* MgK2ZnH4F2 (I4/mmm): RPA@r²SCAN (remark: doubtful: the cell and its end members may not have kept one structure) formation energy referenced to the Fm-3m phases of MgK2ZnF6 and MgK2ZnH6 3.308 meV atom⁻¹